Relaxed structures from a DFT study of these cases, among others:
- the reaction HF(g) → HF(surface, split or whole) on a rearranged form of amorphous Ta2O5 with OH, after adsorbing 0.8 HF per nm²
- the removal of one surface atom as H2O(g) on a rearranged form of amorphous Ta2O5 with OH, after adsorbing 0.8 HF per nm²
- the reaction HF(g) → HF(surface, split or whole) on a rearranged form of amorphous Ta2O5 with OH, after adsorbing 1.6 HF per nm²
- the removal of one surface atom as H2O(g) on a rearranged form of amorphous Ta2O5 with OH, after adsorbing 1.6 HF per nm²
- the reaction HF(g) → HF(surface, split or whole) on a rearranged form of amorphous Ta2O5 with OH, after adsorbing 3.1 HF per nm²
- the removal of one surface atom as H2O(g) on a rearranged form of amorphous Ta2O5 with OH, after adsorbing 3.1 HF per nm²
- the reaction HF(g) → HF(surface, split or whole) on a rearranged form of amorphous Ta2O5 with OH, after adsorbing 4.7 HF per nm²
- the removal of one surface atom as TaF5(g) on a rearranged form of amorphous Ta2O5 with OH, after adsorbing 4.7 HF per nm²

They can include metastable forms and reference structures, such as a clean host or a free molecule. Learned potentials proposed many of the starting structures, and made any amorphous part.

The surface at one coverage (FH13O66Ta24), relaxed in r2SCAN+rVV10 with the first 49 atoms held:
104
Lattice="11.1278 0 0 -0.443 11.4116 0 0 0 32" pbc="T T F"
H 3.724 9.519 2
H 2.882 7.387 2.176
O 2.842 9.295 2.318
O 2.924 6.495 2.567
H 0.595 9.244 2.573
H 1.854 0.684 3.546
O 0.745 9.534 3.479
H 6.773 5.905 3.679
O 9.882 7.999 3.74
O 7.698 6.181 3.752
O 4.599 10.291 3.785
O 2.536 0.328 4.125
O 4.84 5.154 4.054
Ta 2.679 9.712 4.248
Ta 3.183 6.081 4.387
O 7.596 0.341 4.471
O 9.711 10.951 4.577
H 5.228 4.593 4.747
O 1.61 5.16 4.701
O 10.525 2.332 4.774
O 10.202 5.142 4.752
Ta 9.133 6.652 4.841
O 3.209 7.957 4.753
Ta 5.841 0.005 5.033
O 1.934 2.64 4.963
Ta 10.502 9.309 5.037
O 4.866 1.625 5.154
Ta 9.224 1.087 5.33
Ta 0.371 3.85 5.551
O 7.918 2.576 5.663
O 1.227 9.525 5.707
Ta 3.028 1.444 5.814
O 8.508 8.423 5.819
O 3.427 10.754 5.916
O -0.254 7.551 6.128
O 3.652 5.793 6.381
O 8.093 5.995 6.474
O 5.946 4.169 6.618
O 5.814 10.594 6.649
Ta 7.89 4.029 6.814
O 9.86 3.814 6.904
O 9.649 0.663 7.041
O 5.704 8.032 6.97
O 10.435 9.963 7.014
O 1.763 1.004 7.234
O 3.557 2.826 7.165
O 1.224 3.877 7.188
Ta 7.494 7.897 7.373
O 2.809 8.551 7.393
Ta 4.358 4.634 7.543
Ta 0.8 8.456 7.533
Ta 4.392 9.464 7.608
Ta 0.231 0.008 8.216
O 1.282 6.715 8.326
O 7.685 9.374 8.501
O -0.043 2.034 8.558
O 7.97 3.497 8.566
O 3.851 11.178 8.552
Ta 1.915 2.743 8.701
O 10.306 8.05 8.744
O 1.042 10.022 8.685
O 5.394 5.584 8.808
Ta 9.971 3.541 9.047
O 2.975 4.533 9.002
O 10.002 5.381 8.997
O 7.761 6.787 8.967
H 6.067 11.377 9.212
O 4.818 8.925 9.344
O 1.685 0.916 9.719
O 9.768 11.064 9.718
O 3.536 2.282 9.868
O 0.816 3.903 9.856
Ta 1.736 5.873 9.902
O 6.635 11.359 9.992
Ta 3.442 0.151 10.135
Ta 9.668 6.948 10.095
H 4.239 2.856 10.201
Ta 8.254 10.137 10.247
Ta 6.564 5.849 10.302
O 3.059 7.048 10.338
O 9.29 3.091 10.71
O 0.2 6.602 10.91
O 8.731 8.454 10.929
O 2.837 9.892 10.942
O 6.317 4.138 11.002
O 8.354 5.654 11.167
Ta 4.207 8.475 11.223
O 4.816 0.694 11.332
O 5.677 7.107 11.27
O 2.306 5.194 11.994
O 7.841 10.788 11.969
Ta 6.503 0.164 12.14
Ta 7.981 3.681 12.065
O 5.328 9.719 12.053
O 7.286 1.94 12.264
H 1.587 4.834 12.527
H 2.665 5.99 12.457
O 3.375 7.686 12.819
O 9.487 3.799 13.265
F 7.058 4.511 13.523
H 3.628 7.982 13.697
O 6.128 0.186 13.994
H 9.361 4.242 14.108
H 6.346 0.912 14.583

The surface at one coverage (F2H14O66Ta24), relaxed in r2SCAN+rVV10 with the first 49 atoms held:
106
Lattice="11.1278 0 0 -0.443 11.4116 0 0 0 32" pbc="T T F"
H 3.724 9.519 2
H 2.882 7.387 2.176
O 2.842 9.295 2.318
O 2.924 6.495 2.567
H 0.595 9.244 2.573
H 1.854 0.684 3.546
O 0.745 9.534 3.479
H 6.773 5.905 3.679
O 9.882 7.999 3.74
O 7.698 6.181 3.752
O 4.599 10.291 3.785
O 2.536 0.328 4.125
O 4.84 5.154 4.054
Ta 2.679 9.712 4.248
Ta 3.183 6.081 4.387
O 7.596 0.341 4.471
O 9.711 10.951 4.577
H 5.228 4.593 4.747
O 1.61 5.16 4.701
O 10.525 2.332 4.774
O 10.202 5.142 4.752
Ta 9.133 6.652 4.841
O 3.209 7.957 4.753
Ta 5.841 0.005 5.033
O 1.934 2.64 4.963
Ta 10.502 9.309 5.037
O 4.866 1.625 5.154
Ta 9.224 1.087 5.33
Ta 0.371 3.85 5.551
O 7.918 2.576 5.663
O 1.227 9.525 5.707
Ta 3.028 1.444 5.814
O 8.508 8.423 5.819
O 3.427 10.754 5.916
O -0.254 7.551 6.128
O 3.652 5.793 6.381
O 8.093 5.995 6.474
O 5.946 4.169 6.618
O 5.814 10.594 6.649
Ta 7.89 4.029 6.814
O 9.86 3.814 6.904
O 9.649 0.663 7.041
O 5.704 8.032 6.97
O 10.435 9.963 7.014
O 1.763 1.004 7.234
O 3.557 2.826 7.165
O 1.224 3.877 7.188
Ta 7.494 7.897 7.373
O 2.809 8.551 7.393
Ta 4.348 4.63 7.542
Ta 0.803 8.445 7.552
Ta 4.385 9.488 7.607
Ta 0.234 0.014 8.202
O 1.317 6.761 8.431
O 7.731 9.392 8.472
O -0.049 2.042 8.567
O 7.961 3.498 8.569
O 3.805 11.158 8.57
Ta 1.9 2.763 8.7
O 1.032 10.017 8.691
O 5.374 5.594 8.817
O 10.297 8.054 8.769
O 2.956 4.553 8.985
O 9.956 5.396 9.023
O 7.732 6.817 8.988
Ta 9.951 3.554 9.072
O 4.791 8.882 9.339
O 1.694 0.92 9.73
O 9.762 11.097 9.7
O 0.789 3.91 9.845
O 3.539 2.3 9.867
Ta 1.747 5.868 10.011
Ta 9.653 6.974 10.129
Ta 3.449 0.186 10.155
H 4.235 2.887 10.194
Ta 8.234 10.168 10.172
O 6.798 11.368 10.195
Ta 6.538 5.87 10.299
O 3.033 7.025 10.573
O 9.283 3.155 10.753
O 6.306 4.13 10.98
O 0.173 6.584 10.956
O 8.69 8.475 10.954
O 2.87 9.931 10.99
O 8.317 5.676 11.185
Ta 4.256 8.536 11.22
O 5.644 7.074 11.324
O 4.812 0.747 11.398
O 2.336 4.772 11.812
O 5.494 9.736 11.897
Ta 6.534 0.241 12.047
Ta 7.917 3.748 12.082
H 1.78 4.068 12.157
O 8.047 10.732 12.167
O 7.336 1.972 12.306
H 3.098 4.99 12.48
H 8.272 10.11 12.864
F 3.634 8.043 12.976
F 9.338 3.941 13.322
H 5.063 5.062 13.424
O 6.846 4.596 13.503
O 4.127 5.353 13.473
H 4.133 6.323 13.473
O 6.291 0.005 13.924
H 7.28 4.807 14.334
H 5.555 10.611 14.355

The surface at one coverage (F4H16O66Ta24), relaxed in r2SCAN+rVV10 with the first 49 atoms held:
110
Lattice="11.1278 0 0 -0.443 11.4116 0 0 0 32" pbc="T T F"
H 3.724 9.519 2
H 2.882 7.387 2.176
O 2.842 9.295 2.318
O 2.924 6.495 2.567
H 0.595 9.244 2.573
H 1.854 0.684 3.546
O 0.745 9.534 3.479
H 6.773 5.905 3.679
O 9.882 7.999 3.74
O 7.698 6.181 3.752
O 4.599 10.291 3.785
O 2.536 0.328 4.125
O 4.84 5.154 4.054
Ta 2.679 9.712 4.248
Ta 3.183 6.081 4.387
O 7.596 0.341 4.471
O 9.711 10.951 4.577
H 5.228 4.593 4.747
O 1.61 5.16 4.701
O 10.525 2.332 4.774
O 10.202 5.142 4.752
Ta 9.133 6.652 4.841
O 3.209 7.957 4.753
Ta 5.841 0.005 5.033
O 1.934 2.64 4.963
Ta 10.502 9.309 5.037
O 4.866 1.625 5.154
Ta 9.224 1.087 5.33
Ta 0.371 3.85 5.551
O 7.918 2.576 5.663
O 1.227 9.525 5.707
Ta 3.028 1.444 5.814
O 8.508 8.423 5.819
O 3.427 10.754 5.916
O -0.254 7.551 6.128
O 3.652 5.793 6.381
O 8.093 5.995 6.474
O 5.946 4.169 6.618
O 5.814 10.594 6.649
Ta 7.89 4.029 6.814
O 9.86 3.814 6.904
O 9.649 0.663 7.041
O 5.704 8.032 6.97
O 10.435 9.963 7.014
O 1.763 1.004 7.234
O 3.557 2.826 7.165
O 1.224 3.877 7.188
Ta 7.494 7.897 7.373
O 2.809 8.551 7.393
Ta 4.35 4.632 7.545
Ta 0.805 8.437 7.568
Ta 4.323 9.593 7.63
Ta 0.236 0.015 8.203
O -0.057 2.049 8.515
O 1.385 6.78 8.509
O 7.759 9.383 8.494
O 7.968 3.542 8.577
Ta 1.921 2.719 8.689
O 1.005 9.993 8.713
O 3.68 11.005 8.735
O 5.391 5.561 8.83
O 10.326 8.031 8.788
Ta 9.984 3.555 9.025
O 2.983 4.507 9.011
O 10.006 5.396 8.989
O 7.759 6.799 8.995
O 4.902 8.799 9.331
O 1.636 0.911 9.634
O 9.777 11.099 9.719
O 0.794 3.892 9.828
O 3.523 2.196 9.887
Ta 1.763 5.806 10.053
Ta 9.677 6.933 10.136
H 4.252 2.754 10.189
Ta 8.285 10.123 10.186
O 6.835 11.323 10.236
Ta 6.608 5.777 10.284
Ta 3.268 0.137 10.446
O 9.289 3.056 10.696
O 3.079 6.923 10.723
O 6.382 4.026 10.951
O 0.192 6.527 10.977
O 8.735 8.434 10.973
O 2.931 9.73 10.991
Ta 4.338 8.429 11.071
O 8.382 5.598 11.176
O 4.86 0.655 11.427
O 5.716 6.946 11.351
O 2.307 4.676 11.823
Ta 6.54 0.096 12.049
Ta 7.985 3.595 12.036
O 5.494 9.633 11.973
F 2.274 0.489 12.069
H 1.777 3.902 12.234
O 8.069 10.642 12.198
O 7.35 1.88 12.326
H 3.06 4.91 12.398
H 1.236 1.907 12.606
O 1.031 2.798 12.934
H 8.294 9.998 12.876
H 0.07 2.914 12.954
O 3.818 7.896 13.197
F 9.454 3.704 13.259
H 5.35 5.063 13.45
H 4.051 6.961 13.424
F 7.012 4.529 13.454
O 4.41 5.304 13.602
H 4.312 8.47 13.794
F 5.982 11.35 13.935
H 4.179 4.878 14.434

The surface at one coverage (F6H18O66Ta24), relaxed in r2SCAN+rVV10 with the first 49 atoms held:
114
Lattice="11.1278 0 0 -0.443 11.4116 0 0 0 32" pbc="T T F"
H 3.724 9.519 2
H 2.882 7.387 2.176
O 2.842 9.295 2.318
O 2.924 6.495 2.567
H 0.595 9.244 2.573
H 1.854 0.684 3.546
O 0.745 9.534 3.479
H 6.773 5.905 3.679
O 9.882 7.999 3.74
O 7.698 6.181 3.752
O 4.599 10.291 3.785
O 2.536 0.328 4.125
O 4.84 5.154 4.054
Ta 2.679 9.712 4.248
Ta 3.183 6.081 4.387
O 7.596 0.341 4.471
O 9.711 10.951 4.577
H 5.228 4.593 4.747
O 1.61 5.16 4.701
O 10.525 2.332 4.774
O 10.202 5.142 4.752
Ta 9.133 6.652 4.841
O 3.209 7.957 4.753
Ta 5.841 0.005 5.033
O 1.934 2.64 4.963
Ta 10.502 9.309 5.037
O 4.866 1.625 5.154
Ta 9.224 1.087 5.33
Ta 0.371 3.85 5.551
O 7.918 2.576 5.663
O 1.227 9.525 5.707
Ta 3.028 1.444 5.814
O 8.508 8.423 5.819
O 3.427 10.754 5.916
O -0.254 7.551 6.128
O 3.652 5.793 6.381
O 8.093 5.995 6.474
O 5.946 4.169 6.618
O 5.814 10.594 6.649
Ta 7.89 4.029 6.814
O 9.86 3.814 6.904
O 9.649 0.663 7.041
O 5.704 8.032 6.97
O 10.435 9.963 7.014
O 1.763 1.004 7.234
O 3.557 2.826 7.165
O 1.224 3.877 7.188
Ta 7.494 7.897 7.373
O 2.809 8.551 7.393
Ta 4.358 4.64 7.549
Ta 0.817 8.436 7.551
Ta 4.359 9.531 7.664
H 7.975 10.394 7.932
Ta -0.19 11.401 8.212
O 7.77 9.507 8.259
O 1.345 6.749 8.444
O -0.061 2.038 8.567
O 7.976 3.551 8.581
Ta 1.924 2.72 8.692
O 1.043 9.983 8.695
O 3.717 11.059 8.709
O 5.44 5.577 8.811
O 10.326 8.043 8.786
Ta 9.99 3.586 9.025
O 2.99 4.521 8.997
O 9.983 5.422 9.055
O 7.769 6.956 9.079
O 4.86 8.823 9.36
O 1.693 0.909 9.637
O 9.843 10.97 9.685
O 0.798 3.905 9.825
O 3.523 2.265 9.937
Ta 1.776 5.838 10.013
H 4.222 2.862 10.235
Ta 9.689 7.021 10.167
Ta 6.609 5.846 10.301
Ta 3.376 0.18 10.375
O 3.104 6.969 10.562
O 9.287 3.085 10.719
O 7.446 11.18 10.781
O 6.394 4.075 10.959
O 0.223 6.607 10.962
O 2.958 9.799 10.981
O 8.367 5.693 11.202
Ta 4.317 8.449 11.204
O 9.081 8.625 11.198
O 5.028 0.679 11.316
Ta 9.093 10.49 11.334
H 9.905 1.766 11.407
O 5.711 6.991 11.374
O 2.331 4.745 11.8
O 10.275 1.007 11.944
O 5.553 9.675 12.014
F 2.315 0.431 12.073
Ta 7.925 3.654 12.092
Ta 6.557 0.074 12.194
H 1.79 4.013 12.171
H 0.701 10.795 12.242
H 0.308 9.26 12.284
O -0.064 10.151 12.272
H -0.037 1.375 12.356
O 7.403 1.921 12.395
H 3.078 4.974 12.448
O 0.79 2.831 13.021
F 3.642 7.961 12.95
F 8.104 10.634 13.079
F 9.472 3.872 13.242
H -0.027 3.307 13.276
F 6.981 4.529 13.507
H 5.055 5.049 13.509
O 4.127 5.325 13.531
H 4.131 6.297 13.542
H 1.248 2.607 13.839
F 6.167 0.152 14.017

The surface at one coverage (F8H20O66Ta24), relaxed in r2SCAN+rVV10 with the first 49 atoms held:
118
Lattice="11.1278 0 0 -0.443 11.4116 0 0 0 32" pbc="T T F"
H 3.724 9.519 2
H 2.882 7.387 2.176
O 2.842 9.295 2.318
O 2.924 6.495 2.567
H 0.595 9.244 2.573
H 1.854 0.684 3.546
O 0.745 9.534 3.479
H 6.773 5.905 3.679
O 9.882 7.999 3.74
O 7.698 6.181 3.752
O 4.599 10.291 3.785
O 2.536 0.328 4.125
O 4.84 5.154 4.054
Ta 2.679 9.712 4.248
Ta 3.183 6.081 4.387
O 7.596 0.341 4.471
O 9.711 10.951 4.577
H 5.228 4.593 4.747
O 1.61 5.16 4.701
O 10.525 2.332 4.774
O 10.202 5.142 4.752
Ta 9.133 6.652 4.841
O 3.209 7.957 4.753
Ta 5.841 0.005 5.033
O 1.934 2.64 4.963
Ta 10.502 9.309 5.037
O 4.866 1.625 5.154
Ta 9.224 1.087 5.33
Ta 0.371 3.85 5.551
O 7.918 2.576 5.663
O 1.227 9.525 5.707
Ta 3.028 1.444 5.814
O 8.508 8.423 5.819
O 3.427 10.754 5.916
O -0.254 7.551 6.128
O 3.652 5.793 6.381
O 8.093 5.995 6.474
O 5.946 4.169 6.618
O 5.814 10.594 6.649
Ta 7.89 4.029 6.814
O 9.86 3.814 6.904
O 9.649 0.663 7.041
O 5.704 8.032 6.97
O 10.435 9.963 7.014
O 1.763 1.004 7.234
O 3.557 2.826 7.165
O 1.224 3.877 7.188
Ta 7.494 7.897 7.373
O 2.809 8.551 7.393
Ta 4.342 4.611 7.536
Ta 0.89 8.535 7.493
Ta 4.378 9.579 7.643
Ta 0.184 0.043 8.236
O 1.029 6.849 8.434
O -0.067 2.076 8.538
O 7.8 9.35 8.502
O 7.978 3.598 8.587
O 3.655 11.033 8.649
Ta 1.92 2.689 8.679
O 0.921 9.936 8.77
O 2.917 4.495 8.93
O 5.314 5.433 8.914
O 7.599 6.706 8.924
Ta 9.966 3.593 9.085
O 10.014 5.449 9.383
O 4.886 8.889 9.371
O 1.655 0.886 9.633
O 9.679 11.187 9.627
O 9.942 8.305 9.739
O 0.809 3.865 9.849
O 3.515 2.233 9.913
Ta 1.649 5.79 9.867
O 3.061 6.979 10.149
H 4.215 2.826 10.218
Ta 6.567 5.794 10.293
Ta 8.552 9.787 10.259
Ta 3.352 0.135 10.381
O 9.236 2.991 10.676
Ta 9.714 6.801 10.808
O 6.407 3.974 10.935
O 7.121 10.781 10.885
Ta 4.121 8.298 11.032
O 2.846 9.745 10.959
O 5.044 0.492 11.167
O 0.441 6.439 11.173
O 7.966 8.055 11.182
O 8.278 5.501 11.329
O 5.509 6.875 11.33
O 2.588 4.87 11.659
F 9.569 10 11.925
F 2.468 0.613 12.101
Ta 7.918 3.521 12.076
H 7.642 8.018 12.119
H 2.022 4.195 12.173
H 2.93 5.529 12.281
O 5.234 9.431 12.317
Ta 6.468 0.057 12.384
O 7.34 1.76 12.433
H 1.441 2.226 12.618
F 9.835 7.223 12.71
F 3.242 7.573 12.67
O 1.208 3.121 12.904
H 0.241 3.198 12.904
H -0.358 10.443 12.876
H 5.725 8.886 12.967
H 1.119 11.008 13.014
F 9.528 3.705 13.123
H 0.216 7.652 13.371
H 1.792 7.881 13.355
F 7.093 4.414 13.542
O 0.429 10.475 13.473
H 0.742 9.346 13.626
F 7.225 10.576 13.572
O 6.994 7.757 13.665
F 5.326 0.346 13.85
H 6.99 6.806 13.845
O 0.951 8.148 13.791
H 7.589 8.167 14.302
